Calculations on the reaction F* + BF2* → BF3 (ligand's removal by a reducing agent's fragment; following BF3 → BF2* + F*; the grafted B is bonded to one Ru of the surface) on clean Ru(0001) (A = 1.01 nm² per surface cell) with rev-vdW-DF2//r²SCAN+rVV10 (remark: not checked against measurements) yield an activation barrier of 0.19 eV, a reverse barrier (from the adsorbed products) of 0.55 eV and an overall barrier (largest rise from any state to a later one, desorption included) of 0.19 eV.

With binary-encounter-Bethe (BEB) theory on Hartree-Fock orbitals with an ωB97M-V threshold, we obtain for gaseous Ru(allyl)(cod) (name: (allyl)(1,5-cyclooctadiene)ruthenium) (remark: not checked against measurements; Hartree-Fock's electronic state may differ from DFT's) a total electron-impact ionization cross section at 50 eV of 31.0 Å², a total electron-impact ionization cross section at 70 eV of 32.7 Å², a total electron-impact ionization cross section at 100 eV of 31.8 Å², a total electron-impact ionization cross section at 200 eV of 25.3 Å², a total electron-impact ionization cross section at 500 eV of 14.9 Å² and a total electron-impact ionization cross section at 1000 eV of 9.01 Å².

Calculations on cleavage through a sheet of Ru on Co sites in the (0001) plane of hexagonal Co (No. 194) (1 Ru per 4 primitive in-plane unit cells (planar density 4.78 × 10¹⁴ cm⁻²), electrically neutral cell, fracture plane between layers initially 1.98 Å apart) with DFT (PBEsol) yield a largest atomic magnetic moment (at a rigid opening of 2.2 Å) of 1.77 μB and a largest atomic magnetic moment (rigidly separated, far apart) of 1.77 μB.

Calculations on an W adatom on monolayer 1H-MoS2 (free-standing, one S vacancy in the upper face) under 4% biaxial tension (landing site for approach from below) with r²SCAN+rVV10 yield a Bader charge of W of 0.71 e, a Hirshfeld moment of W of 0.00 μB, a net spin moment of 0 μB, a shortest W-S distance of 2.40 Å and a shortest W-Mo distance of 2.44 Å.